Calculated properties

compound & space group & method & result \\
\hline
Fe$_{7}$Co & I4/mmm, no. 139 & SevenNet-0 (machine-learned potential) & Voigt–Reuss–Hill shear modulus 45.80 GPa; Hill-averaged Young's modulus 118.2 GPa; elastic stiffness c11 235.0 GPa; elastic stiffness c12 -11.00 GPa; elastic stiffness c13 75.53 GPa; elastic stiffness c33 107.9 GPa \\
Hf$_{3}$MoCo$_{2}$Ge$_{3}$ & Amm2, no. 38 & SevenNet-0 (machine-learned potential) & Voigt–Reuss–Hill shear modulus 39.02 GPa; Hill-averaged Young's modulus 108.6 GPa; ν$_{H}$ 0.392; longitudinal sound velocity v$_{l}$ (polycrystalline) 4.423 km s⁻¹; v$_{t}$ (polycrystal) 1.868 km s⁻¹; elastic-constant Debye temperature T$_{D}$ 249.8 K \\